First-principles data

Compound	System	Theory	Remark	Result
H-terminated Si(001)-(2×1) under +3.0% in-plane strain	reaction Sn (second layer) + Si (top layer) → Sn (top layer) + Si (second layer) (direct exchange between the top two layers; the two bonded atoms swap places directly, with no adatom or vacancy to help), 2.51 nm² simulation cell	transition-state theory on r²SCAN+rVV10	not checked against measurements	log10 of the rate constant in s⁻¹ at 400 °C -9.7; log10 of the rate constant in s⁻¹ at 600 °C -4.2; log10 of the rate constant in s⁻¹ at 800 °C -0.8; log10 of the rate constant in s⁻¹ at 1000 °C 1.6
SrTiO₃ (perovskite, 4 f.u.) with In-for-Ti substitution (×1) and interstitial H (×1)	most stable of the configurations tested, unstressed, P1 space group	r²SCAN+rVV10	not checked against measurements	mean bond distance around Sr 2.708 Å; minimum Sr bond distance d_min 2.510 Å; effective number of neighbours coordinating strontium 10.0; maximum displacement d_max of Sr from its ideal site 0.30 Å; mean bond distance around Ti 1.936 Å; minimum Ti bond distance d_min 1.836 Å